Computed values

In2PAs (R3m), -2.4% biaxial strain in the (0001) plane / GGA-PBE / energy difference ΔE with respect to the unstrained lattice: 12.20 meV/atom / mean in-plane stress σ$_∥$ (positive = tensile): -3.003 GPa
B2 IrAl (Pm-3m), at 4 GPa / PET-OMAD-S (machine-learned potential) / volume: 13.1 Å³ per atom
Hf6AlBSb (P-6), on the lattice of Ti6AlBSb / r²SCAN / N(E) within ~0.2 eV of E$_F$: 0.464 states/eV per atom
SrBa$_4$O$_5$ (I4/mmm) / SevenNet-0 (machine-learned potential) (remark: without LO-TO splitting) / maximum zone-center phonon frequency (no LO-TO splitting): 364 1/cm
Ta4PI (P4mm) / optB88-vdW / volume: 20.3 Å³ per atom
CrMo$_2$Zr (P2/m) / GGA-PBE / lowest optical phonon frequency at Γ (imaginary shown as negative): 154.4 1/cm
SnPtS2Se2 (P3m1) / PBE+D3(BJ) / E$_f$: -0.41 eV/atom
WZrO$_5$ (I4mm) / GGA-PBE / conduction-band effective mass: 0.45 mₑ
NbCdSb$_2$ (P3m1) / MACE-MPA-0 (machine-learned potential) / lowest optical phonon frequency at Γ (imaginary shown as negative): 25.24 1/cm
SnSiO$_4$ (P2$_1$), -0.5% isotropic strain within the (010) plane / PBE0@PBE (remark: doubtful: the step to a band edge, which was taken from another method's bands, may not hold here) / calculated electronic band gap: 4.99 eV
OsHfSi (P$\bar{6}$2m) / GGA-PBEsol / E$_f$: -0.87 eV/atom
Cd$_2$PI (R3m) / PET-OMat-S+D3(BJ) (machine-learned potential) / volume: 31.2 Å³ per atom